{"compound": "orthorhombic cadmium metaborate", "space_group": "Cccm", "system": "uniaxial strain ε = +0.8% along [100]", "method": "hybrid DFT (HSE06)", "computed energy gap [eV]": 4.93}
{"compound": "trigonal CsK2Cl3", "space_group": "P-3m1", "system": "lattice fixed to that of CsK2Br3", "method": "DFT (PBEsol)", "computed energy gap [eV]": 4.59}
{"compound": "YAlSbAsO8", "space_group": "I-4m2", "method": "TASK", "computed energy gap [eV]": 3.07}
{"compound": "KGaF3", "space_group": "P-1", "method": "hybrid DFT (HSE06)", "computed energy gap [eV]": 6.19}
{"compound": "monoclinic Pt2Cu2AsPS4", "space_group": "Cm", "system": "at a pressure of 4 GPa", "method": "r²SCAN+SOC", "computed energy gap [eV]": 0.00}
{"compound": "rhombohedral ScCa2BiO6", "space_group": "R3", "method": "M06-SX", "computed energy gap [eV]": 4.43}
{"compound": "chalcopyrite CuBSe2", "space_group": "I-42d", "system": "-4.5% biaxial strain in the (100) plane", "method": "TASK", "computed energy gap [eV]": 1.80}
{"compound": "AlB2-type titanium diboride", "experiment": "band gap = 0 eV (a metal, no gap)", "method": "HSEsol", "computed energy gap [eV]": 0.00}
{"compound": "triclinic AlTeAt", "space_group": "P-1", "method": "DFT-LDA", "computed energy gap [eV]": 1.05}
{"compound": "monoclinic Cu2InAlO4", "space_group": "C2/m", "method": "DD-r²SCANH", "computed energy gap [eV]": 2.76}
{"compound": "rhombohedral LuInSe2", "space_group": "R3m", "system": "biaxial ε_∥ = +1%, (0001) plane", "method": "hybrid DFT (HSE06)", "computed energy gap [eV]": 1.14}
{"compound": "tetragonal Ti2NbIr", "space_group": "P4_2/mmc", "method": "optB88-vdW", "computed energy gap [eV]": 0.00}
{"compound": "trigonal Cs2NaRhCl6", "space_group": "P-3m1", "method": "hybrid DFT (HSE06)", "computed energy gap [eV]": 3.53}
{"compound": "zinc-blende SiGe", "space_group": "F-43m", "system": "+2.4% shear strain between [001] and [110]", "experiment": "Si0.5Ge0.5 (alloy, amorphous): optical gap = 1.43 eV (film, hydrogenated a-Si,Ge:H, about 50 at.% Ge, magnetron sputtered, Tauc plot)", "method": "AM05", "computed energy gap [eV]": 0.39}
{"compound": "monoclinic GaAlAs2", "space_group": "P2_1/m", "method": "TPSSh", "computed energy gap [eV]": 0.82}
{"compound": "monoclinic Na2ZnSnSeS3", "space_group": "Cm", "method": "MS-B86bl", "computed energy gap [eV]": 1.54}
{"compound": "tetragonal LaRhGa3", "space_group": "I4mm", "method": "hybrid DFT (HSE06)", "computed energy gap [eV]": 0.00}
{"compound": "Sc2InGaN4", "space_group": "P3m1", "system": "+1.6% uniaxial strain along [0001]", "method": "GW (G₀W₀@r²SCAN)", "computed energy gap [eV]": 2.43}
{"compound": "CsCdInBr2Cl4", "space_group": "C2", "system": "on the lattice of CsZnInBr2Cl4", "method": "hybrid DFT (HSE06)", "computed energy gap [eV]": 4.63}
{"compound": "orthorhombic CdZnHg2STe3", "space_group": "Amm2", "system": "-2.4% biaxial (001) strain at constant perpendicular cell length", "method": "B3PW91", "computed energy gap [eV]": 1.11}
{"compound": "cubic Mn2FeGa", "space_group": "F-43m", "system": "biaxial ε_∥ = -1%, (001) plane", "method": "PBEsol+SOC", "computed energy gap [eV]": 0.00}
{"compound": "trigonal Mg2HgZnS4", "space_group": "P3m1", "method": "rMGGAC", "computed energy gap [eV]": 2.17}
{"compound": "tetragonal MnGaGe", "space_group": "P4/nmm", "system": "biaxial ε_∥ = -1.2%, (100) plane", "method": "HISS", "computed energy gap [eV]": 0.00}
{"compound": "rhombohedral In2Al5Sb4As3", "space_group": "R3m", "system": "at a pressure of 1 GPa", "method": "LC-ωPBE+SOC", "computed energy gap [eV]": 5.40}
{"compound": "karrooite (magnesium dititanate)", "space_group": "Cmcm", "experiment": "band gap = 3.6 eV (298 K)", "method": "DD-RSH-CAM+SOC", "computed energy gap [eV]": 5.97}
{"compound": "tetragonal NbCo3Al2", "space_group": "P4/mmm", "system": "at a pressure of 5 GPa", "method": "HSEsol", "computed energy gap [eV]": 0.00}
{"compound": "trigonal Cd2OS", "space_group": "P3m1", "method": "hybrid DFT (HSE06)", "computed energy gap [eV]": 0.59}
{"compound": "C15 TaV2", "system": "biaxial ε_∥ = +1.6%, (111) plane", "experiment": "unstrained TaV2 (C-15, Fd-3m): band gap = 0 eV (a metal, no gap)", "method": "hybrid DFT (HSE06)", "computed energy gap [eV]": 0.00}
{"compound": "tetragonal tin diselenide", "space_group": "I-42d", "experiment": "SnSe2 (P-3m1): band gap = 1.0 eV (n-type)", "method": "hybrid DFT (HSE06)", "computed energy gap [eV]": 2.19}
{"compound": "monoclinic monocalcium aluminate", "space_group": "P2_1/m", "system": "biaxial ε_∥ = -0.8%, (001) plane", "method": "DSH", "computed energy gap [eV]": 8.76}
{"compound": "hexagonal CuZnAs", "space_group": "P6_3mc", "method": "LAK", "computed energy gap [eV]": 0.00}
{"compound": "orthorhombic KAuH2", "space_group": "Immm", "method": "M06", "computed energy gap [eV]": 2.36}